optB88-vdW on rev-vdW-DF2 geometries run on clean Cu(111) single-crystal surface, ordered monolayer of the amine C4H11N (R-NH2 → RNH2*, R = butyl), 1-molecule cell, 4.55 molecules/nm² (remark: this kind of calculation missed its lab check; such changes were mostly too negative; noisy by about 0.05 eV) finished: work function change upon coating = -2.83 eV
r2SCAN+rVV10 on rev-vdW-DF2 geometries run on bare α-Al2O3(0001), ordered monolayer of the thiol C11H24S (R-SH → RS* + H*, R = undecyl, H* on a surface anion), 5.11 molecules per nm², 1 per cell (remark: this kind of calculation missed its lab check; such changes were mostly too negative) finished: work function shift relative to the uncoated surface, from the vacuum potential step in the absence of band bending = 0.64 eV